Calculated properties

r2SCAN+rVV10 predicts that a Nb monomer on the bare WC(0001) surface with W termination has a minimum adatom–W distance in the ground-state adsorption geometry of 2.61 Å, a perpendicular height over the clean surface's highest atom, in the most favorable site of 1.99 Å, a QTAIM (Bader) charge at the minimum-energy site of 0.43 e and an adatom local spin magnetic moment, magnitude, by Hirshfeld analysis at the energetically most favorable site of 0.00 Bohr magnetons.
r2SCAN+rVV10 gives a single zinc atom on the (110) face of tungsten a nearest-neighbor W distance at the saddle point of the minimum-barrier hop of 2.59 Å, a vertical distance above the clean surface's outermost atom at the saddle of the minimum-barrier hop of 2.17 Å, a Bader charge at the transition state of the lowest-barrier hop of 0.02 e and an absolute value of the Hirshfeld-projected spin moment on the adatom, easiest-hop TS of 0.00 Bohr magnetons.